DFT results

hybrid DFT (HSE06) gives a neutral vacant Ni site in NiRh (I41/amd, #141) (simulation box of 36 atoms) a mean density of states in a window of roughly ±0.4 eV centred on EF of 0.888 states/eV per atom. SCAN+rVV10 gives YScPt4Al2 (P-6m2) a mean density of states in a window of roughly ±0.4 eV centred on EF of 0.470 states/eV per atom. vdW-DF-cx predicts that Pd5Sn (Cmmm, #65) has a mean density of states in a window of roughly ±0.4 eV centred on EF of 0.773 states/eV per atom. DFT (LDA) gives a Cd-for-Ti substitution in Pd2Ti (I4/mmm, #139) (Cd doping level: 20%) a mean density of states in a window of roughly ±0.4 eV centred on EF of 0.674 states/eV per atom. rMS-RPBEl gives a neutral O interstitial in BaNbP2O8 (C2/m) (36-atom cell) a mean density of states in a window of roughly ±0.4 eV centred on EF of 0.168 states/eV per atom. MS-PBEl predicts that MoNb2Se4Te2 (P3m1, #156) has a mean density of states in a window of roughly ±0.4 eV centred on EF of 0.664 states/eV per atom and a largest local magnetic moment (spin contribution) of 0.000 Bohr magnetons. DFT (r2SCAN) gives MoNb10 (C2/m, #12) a mean density of states in a window of roughly ±0.4 eV centred on EF of 1.264 states/eV per atom. DFT (PBEsol) gives O5PdRaSr2 (Immm, #71) a mean density of states in a window of roughly ±0.4 eV centred on EF of 0.481 states/eV per atom. DFT (PBEsol) gives AsCo3P2Sc6 (C2, #5) a mean density of states in a window of roughly ±0.4 eV centred on EF of 0.718 states/eV per atom, a GH of 60.35 GPa, an E_Hill of 154.1 GPa, a largest normal-mode wavenumber at the simulation cell's Brillouin-zone center of 346.9 1/cm, a formation energy referenced to the Amm2 phases of Sc2CoAs and Sc2CoP of 2.195 meV/atom and a Poisson's ratio (Hill) of 0.277. DFT (r2SCAN) predicts that a neutral vacant O site (next to 1 Ir) in IrK2O4 (C2/m, #12) (simulation box of 28 atoms) (remark: doubtful) has a mean density of states in a window of roughly ±0.4 eV centred on EF of 0.309 states/eV per atom, a DOS spin polarization near EF of 91.71 % and a net μ_spin per cell of 6 Bohr magnetons. DFT (PBEsol) gives RuTaTiW (P4mm, #99) a mean density of states in a window of roughly ±0.4 eV centred on EF of 0.570 states/eV per atom. HSEsol predicts that a neutral Sn interstitial in SiSn (P2/m, #10) (simulation box of 24 atoms) has a mean density of states in a window of roughly ±0.4 eV centred on EF of 0.292 states/eV per atom. hybrid DFT (HSE06) predicts that Zr5ZnSn3 (P63/mcm) has a mean density of states in a window of roughly ±0.4 eV centred on EF of 0.580 states/eV per atom. DFT (PBEsol) predicts that Zr3Al2 (P42/mnm) has a mean density of states in a window of roughly ±0.4 eV centred on EF of 1.044 states/eV per atom. hybrid DFT (HSE06) predicts that S substituting for N in Sc4Ge2N (I4/mmm) (1 in 5) has a mean density of states in a window of roughly ±0.4 eV centred on EF of 0.536 states/eV per atom. DFT (r2SCAN) gives a neutral B interstitial defect in Mo6NbTa5 (Immm, #71) (simulation box of 24 atoms) a mean density of states in a window of roughly ±0.4 eV centred on EF of 0.623 states/eV per atom.